First-principles data

| compound | symmetry | case | functional | remark | result |
|---|---|---|---|---|---|
| Mn<sub>2</sub>CoPtNi<sub>8</sub> | P2/m | neutral B interstitial defect, 24 atoms/cell | HSE06 hybrid DFT | - | mean density of states in a window of roughly ±0.4 eV centred on E<sub>F</sub> 0.283 states/eV per atom; spin polarization ratio near the Fermi energy -27.51 %; net magnetic moment of the simulation cell (spin only) 31.23 Bohr magnetons; largest local spin magnetic moment μ<sub>spin</sub> 3.783 Bohr magnetons |
| MoAl<sub>4</sub> | Cm | - | DFT-LDA | - | mean density of states in a window of roughly ±0.4 eV centred on E<sub>F</sub> 0.374 states/eV per atom |
| TiTaC<sub>2</sub> | R-3m | - | r²SCAN+SOC | - | mean density of states in a window of roughly ±0.4 eV centred on E<sub>F</sub> 0.266 states/eV per atom |
| NpSi<sub>3</sub> | P4/mmm | neutral vacancy on the Si sublattice (site 1 of 2), 32 atoms/cell | r2SCAN meta-GGA | - | mean density of states in a window of roughly ±0.4 eV centred on E<sub>F</sub> 0.618 states/eV per atom; net magnetic moment of the simulation cell (spin only) 0.000 Bohr magnetons; largest local spin magnetic moment μ<sub>spin</sub> 3.114 Bohr magnetons |
| Ca2TiPt3Si4 | P-4m2 | - | TM | - | mean density of states in a window of roughly ±0.4 eV centred on E<sub>F</sub> 0.472 states/eV per atom |
| Ba<sub>6</sub>IrPtAu<sub>2</sub> | R3 | neutral vacancy on the Au sublattice (site 1 of 2), 30 atoms/cell | DFT (PBEsol) | - | mean density of states in a window of roughly ±0.4 eV centred on E<sub>F</sub> 0.648 states/eV per atom |
| Ti5Zn2Ga5 | C2/m | - | r²SCAN+SOC | - | mean density of states in a window of roughly ±0.4 eV centred on E<sub>F</sub> 0.543 states/eV per atom |
| Ta<sub>2</sub>NbB<sub>6</sub> | P-31m | Zr atom occupying a Ta lattice site, on 1 of 6 sublattice sites | r²SCAN+SOC | - | mean density of states in a window of roughly ±0.4 eV centred on E<sub>F</sub> 0.298 states/eV per atom |
| VTa<sub>2</sub>NbC<sub>4</sub> | I-4m2 | - | DFT-LDA | - | mean density of states in a window of roughly ±0.4 eV centred on E<sub>F</sub> 0.453 states/eV per atom |
| Mg<sub>2</sub>Mo<sub>3</sub>O<sub>8</sub> | P6<sub>3</sub>mc | - | r2SCAN meta-GGA | doubtful: the cell's symmetry or starting geometry may have kept it from a lower structure | mean density of states in a window of roughly ±0.4 eV centred on E<sub>F</sub> 0.037 states/eV per atom |
| Y<sub>5</sub>SnSe<sub>4</sub> | I4/m | - | OFR2 | - | mean density of states in a window of roughly ±0.4 eV centred on E<sub>F</sub> 0.428 states/eV per atom |
| Sr<sub>2</sub>Ir<sub>2</sub>CuSi<sub>3</sub> | Amm2 | neutral O interstitial defect, 32 atoms/cell | DFT (PBEsol) | - | mean density of states in a window of roughly ±0.4 eV centred on E<sub>F</sub> 0.390 states/eV per atom |
| Sr<sub>2</sub>ScIr<sub>4</sub>Ge<sub>3</sub> | P-4m2 | Al atom occupying a Ge lattice site (4-fold site), on 1 of 12 sublattice sites | DFT (PBEsol) | - | mean density of states in a window of roughly ±0.4 eV centred on E<sub>F</sub> 0.413 states/eV per atom |
| RuRh<sub>2</sub>Co<sub>2</sub>Al<sub>5</sub> | Cm | Cd atom occupying an Al lattice site (next to 6 Al, 3 Co, 4 Rh and 1 Ru), on 1 of 15 sublattice sites | HSE06 hybrid DFT | - | mean density of states in a window of roughly ±0.4 eV centred on E<sub>F</sub> 0.162 states/eV per atom |
| Ca<sub>3</sub>Ga<sub>4</sub>Al<sub>2</sub> | C2/m | - | TM | - | mean density of states in a window of roughly ±0.4 eV centred on E<sub>F</sub> 0.404 states/eV per atom |
| Sc<sub>4</sub>CoAl<sub>3</sub> | P4/mmm | Ir atom occupying a Co lattice site, on 1 of 4 sublattice sites | vdW-DF2 | - | mean density of states in a window of roughly ±0.4 eV centred on E<sub>F</sub> 0.500 states/eV per atom; spin polarization ratio near the Fermi energy 7.59 %; net magnetic moment of the simulation cell (spin only) 2.344 Bohr magnetons; largest local spin magnetic moment μ<sub>spin</sub> 1.040 Bohr magnetons |